First-principles data

When Mg2Pt3O8 (#186) is calculated with PBEsol, the hole eff. mass (directional harmonic avg.) is 4.194 m_e, the GH is 56.16 GPa, the E_Hill is 148.4 GPa, the C11 is 297.6 GPa and the C12 is 140.1 GPa.
We ran PBE on Pb2BiTaO6 (#148) (uniaxial strain ε = -1% along [11-20]) (remark: doubtful) and found that its hole eff. mass (directional harmonic avg.) is 0.496 m_e.
When SnSi5C6 (C2) is calculated with GFN1-xTB (tight binding), the hole eff. mass (directional harmonic avg.) is 0.793 m_e, the GH is 123.0 GPa, the E_Hill is 304.8 GPa, the Poisson's ratio (Voigt–Reuss–Hill average) is 0.239 and the HV (empirical estimate) is 18.57 GPa.
We ran PBE on beta-Ge3N4 (uniaxial strain ε = +1.5% along [1-100]) (remark: doubtful) and found that its hole eff. mass (directional harmonic avg.) is 5.715 m_e.
We ran rSCAN on AlB3As4 (#215) (biaxial ε∥ = -1.5%, (001) plane) and found that its hole eff. mass (directional harmonic avg.) is 0.216 m_e.
When a two-dimensional (2D) nanosheet of Sn3S2Se4 (under an in-plane biaxial strain of +1.6%) is calculated with r²SCAN, the hole eff. mass (directional harmonic avg.) is 0.427 m_e, the E_strained − E_unstrained is 5.553 meV per atom and the mean in-plane 2D stress (positive = tensile) is 1.342 N/m.
We ran LDA on InSc2N3 (#63) and found that its hole eff. mass (directional harmonic avg.) is 0.428 m_e.
When InBN2 (#160) is calculated with LDA, the hole eff. mass (directional harmonic avg.) is 0.410 m_e.
When Ba2TiMnO6 (#225) is calculated with PBE+U (remark: not the ground state; doubtful), the hole eff. mass (directional harmonic avg.) is 1.075 m_e.
We ran rev-vdW-DF2 on Sn2OF2 (#12) (uniaxial strain ε = -0.75% along [001]) (remark: doubtful: the k-points may have missed a band edge, or a crossing of bands) and found that its hole eff. mass (directional harmonic avg.) is 0.878 m_e.
When antiferrodistortive SrTiO3 (biaxial ε∥ = -3.6%, (001) plane) is calculated with PW91 (remark: doubtful), the hole eff. mass (directional harmonic avg.) is 4.525 m_e.
When CaMgCd2Cl8 (P2/m) (+2.25% shear strain between [010] and [100]) is calculated with PBEsol+D3(BJ) (remark: doubtful), the hole eff. mass (directional harmonic avg.) is 1.559 m_e.